First-principles data

Task: estimate the DFT (r2SCAN) result for a Nb₃Pd(2 1 0) slab in Pm3̄n.
Answer: surface energy 2.49 J/m2

Task: estimate the DFT (r2SCAN) result for a HfZr₅Si₄(1 3 0) slab in P4/m.
Answer: surface energy 2.16 J/m2

Task: estimate the DFT (r2SCAN) result for the (10-10) surface of Lu5Pb3 in P63/mcm.
Answer: surface energy 1.09 J/m2

Q: What does r2SCAN+rVV10 give for a CuS₂Br₆(1̄ 1 1) slab in P1̄?
A: The surface energy is 0.21 J/m2.